Calculated properties

formula	system	functional	result
[Hf(C$_7$H$_4$O$_3$)(H$_2$O)$_6$]²⁺ complex in water	square antiprismatic, singlet, ligand bound by 1 carboxyl O and 1 phenolic O; ligand, in any protonation state: salicylate	ωB97M-V/SMD//B3LYP-D4 with no outer waters	net atomic charge of hafnium from intrinsic atomic orbitals 1.79 e; intrinsic atomic orbital charge on the salicylate ligand -1.10 e; mean q$_{IAO}$ per H₂O ligand 0.22 e; max q$_{IAO}$(H) 0.450 e
[Hf(C$_6$H$_4$NO$_2$)(OH)(H$_2$O)$_5$]²⁺ complex in water	dodecahedral, singlet, ligand bound by 1 carboxyl O and 1 ring N; ligand, in any protonation state: picolinate	ωB97M-V/SMD//B3LYP-D4 with no outer waters	net atomic charge of hafnium from intrinsic atomic orbitals 1.75 e; intrinsic atomic orbital charge on the picolinate ligand -0.39 e; mean q$_{IAO}$ per H₂O ligand 0.21 e; IAO charge on the hydroxide ligand -0.43 e; max q$_{IAO}$(H) 0.447 e